With optB88-vdW, we obtain for TiRuCu in I4mm a cell volume per atom of 14.0 Å³ per atom.
With PET-OMat-S (machine-learned potential), we obtain for ilmenite-type ZnTiO₃ in R-3, #148 a cell volume per atom of 10.7 Å³ per atom.
Calculations on BaCa3Se4 in P4/mmm (at 4 GPa) with PBEsol yield a cell volume per atom of 26.2 Å³ per atom.
Calculations on HfZrS₂Se₂ in Cm, #8 (+3% [010] uniaxial strain) with rVV10 yield a cell volume per atom of 24.8 Å³ per atom.